Simulation summary

- GeSc2TeS3 (space group Imm2): MACE-MPA-0 (machine-learned potential) ΔE_f -1.1 eV/atom
- SnGeO4 (space group Cmmm), (010) surface, 9.8 Å film: DFT-r2SCAN ionization potential 7.5 eV
- BiSb5Te9 (space group Cm), 2D form, 1 layer: r²SCAN+D4 E_vac − E_CBM 4.2 eV
- CuInHfO4 (space group Imma): DFT-r2SCAN (remark: doubtful: a reported test of magnetic order or of stability may not show what is said of it) volume 12 Å³/atom
- WMoSe4 (space group P-3m1), Sc substituting for W, 1 in 6: DFT (LDA) (remark: doubtful: it includes the strain energy of another functional's geometry) substitution energy E_sub -0.4 eV
- ordered Mg0.25Cd0.5Zn0.25S(010) slab (space group Cm), 10.0 Å film: PBEsol+D3 E_vac − E_CBM 3.8 eV
- ordered Ga0.5Al0.5N(100) slab (space group P-4m2), 11.0 Å film: PBE0@PBE theoretical smallest valence-to-conduction band gap at the same k-point 4.239 eV
- Ir2Pd3 (space group Immm): DFT-PBEsol unit-cell edge length a 2.727 Å, unit-cell parameter b 3.863 Å, c-axis lattice parameter 13.56 Å, ρ_calc 16.37 g/cm^3, average distance from each atom to its closest neighbor 2.677 Å, smallest interatomic separation 2.634 Å
- ordered Mg2Sn0.5Si0.5O4 (space group F-43m): DFT-PBE θ_D^el 647.8 K
- ordered Cd0.5Zn0.5Te (space group P3m1): HSE06@PBE theoretical smallest valence-to-conduction band gap at the same k-point 1.340 eV
- zinc-blende SiGe (space group F-43m), (110) surface, 9.9 Å film, hydrogen-capped: DFT-HSE06 ionization potential 5.0 eV
- ordered NbWS1.5Se2.5 (space group P3m1), chlorine substitutional on selenium (Cl_{Se}) (site 3 of 5), 20% Cl: PBE+D3(BJ) unit-cell edge length a 3.267 Å, c-axis lattice parameter 24.96 Å, average distance from the impurity site to the 3 nearest atoms 2.518 Å, ΔV/V (per-atom volumes) -1.465 %
- YScInN3(110) slab (space group I4mm), 9.4 Å film: DFT-r2SCAN E_vac − E_CBM 2.6 eV
- Ge3C(11-20) slab (space group P-6m2), 7.2 Å film: DFT-PBEsol γ_surf 0.1 J m⁻²
- InGa2AlAs4 (space group Cm): PET-OMAD-S (machine-learned potential) bulk modulus B 61 GPa
- ZrTiSi4 (space group Amm2): DFT-r2SCAN unit-cell edge length a 3.610 Å, unit-cell parameter b 3.606 Å, c-axis lattice parameter 14.27 Å
- TiTaCN (space group R3m), Bi substituting for Ta, 1 in 7: DFT-PBEsol N(E) within ~0.4 eV of E_F 0.311 states/eV per atom
- ordered Sn0.25Ge0.75Se0.5Te0.5(010) slab (space group Cm), 4.1 Å film: DFT-PBEsol E_vac − E_CBM 4.0 eV
- ordered Sn0.75Ge0.25O2 (space group Immm), neutral oxygen vacancy (V_{O}) (site 2 of 3), 24-atom cell, from the pure elements: PBE+D3 (remark: doubtful: it includes the strain energy of another functional's geometry) formation energy E_f 3.4 eV
- Y4InN5(010) slab (space group Immm), 4.8 Å film: PET-OMat-S (machine-learned potential) γ_surf 0.8 J m⁻²
- Ge5Si7 (space group Cm), gallium substitutional on silicon (Ga_{Si}) (site 1 of 7), 7.14% Ga: SCAN theoretical largest eigenvalue gap in the neighborhood of the Fermi level 0.401 eV, theoretical energy gap between occupied and unoccupied states 0.000 eV
- ordered Cs0.75Rb1.25O (space group Cm): SevenNet-l3i5+D3(BJ) (machine-learned potential) G_H 3.78 GPa, Hill Young's modulus E_H 10.23 GPa, maximum zone-centre vibrational frequency of the computational cell 252.0 cm-1, polycrystalline Poisson's ratio ν (Hill average) 0.354, longitudinal sound velocity v_l (polycrystalline) 2.113 km s⁻¹, speed of sound (shear waves, polycrystal) 1.005 km s⁻¹
- TiSnS3Se (space group P3m1), Br substituting for Se, 1 in 4: r²SCAN+D3(BJ) theoretical energy gap between occupied and unoccupied states 0.000 eV
- ordered Sn0.25Ge0.5Si0.25O2 (space group Imm2): DFT-PBEsol volume 10 Å³/atom